DFT results

Compound  Space group  Functional  Splitting between the top valence band and the next same-spin band [eV]
PbFePuO$_{5}$  C2/c  r2SCAN+U  0.00
CrB$_{2}$O$_{4}$  C2/c  r2SCAN+U  0.96
K$_{4}$IrO$_{5}$  I4  DFT-r2SCAN  0.00
Re$_{2}$O$_{4}$Cl$_{5}$  P$\bar{1}$  r2SCAN+rVV10  0.00
NaIn$_{2}$CrCl$_{6}$  P2$_{1}$/c  r2SCAN+U+rVV10  0.00
Ag$_{2}$MgNpS$_{4}$  P2/m  DFT-r2SCAN  0.28
CuTa2O6  C2/m  DFT-r2SCAN  0.37
BaRuPoO$_{6}$  P312  DFT-r2SCAN  0.22
Ca$_{2}$Mo$_{3}$O$_{8}$  P6$_{3}$mc  r2SCAN+U  0.00
KCoUN3  P21/m  DFT-r2SCAN  0.11
melilite-type Gd$_{2}$Be$_{2}$GeO$_{7}$  -  DFT-r2SCAN  0.00
SrBiFeTiO$_{6}$  R3  r2SCAN+U  0.01
cubic perovskite BaNpO$_{3}$  -  DFT-r2SCAN  0.15
TlMnCl$_{4}$  Cccm  r2SCAN+U+rVV10  0.00
Na$_{3}$Sc$_{2}$TcO$_{6}$  C2/m  DFT-r2SCAN  0.70
C20H20CoN2O8  P-1  r2SCAN+rVV10  0.12